DFT results

Within r²SCAN, AlCuRhSc (F-43m, cubic) is found to have a states at the Fermi level per eV per atom of its element (Sc 3d) of 0.61, a states at the Fermi level per eV per atom of its element (Rh 4d) of 0.53, a states at the Fermi level per eV per atom of its element (Cu 3d) of 0.15 and a states at the Fermi level per eV per atom of its element (Al 3p) of 0.50.

InAuY2 (Amm2, orthorhombic) was studied in r²SCAN, where its states at the Fermi level per eV per atom of its element (Y 4d) equals 0.82, its states at the Fermi level per eV per atom of its element (Au 5d) equals 0.067, its states at the Fermi level per eV per atom of its element (In 5s) equals 0.014 and its states at the Fermi level per eV per atom of its element (In 5p) equals 0.42.

MnAgF5 (C2/c, monoclinic) was studied in r2SCAN+U, where its states at the Fermi level per eV per atom of its element (Ag 4d) equals 0.79, its states at the Fermi level per eV per atom of its element (Mn 3d) equals 0.19 and its states at the Fermi level per eV per atom of its element (F 2p) equals 0.066.

Al4Pt4Sr3 (I-43m, cubic) was studied in r²SCAN, where its states at the Fermi level per eV per atom of its element (Sr 4d) equals 0.28, its states at the Fermi level per eV per atom of its element (Pt 5d) equals 0.21 and its states at the Fermi level per eV per atom of its element (Al 3p) equals 0.60.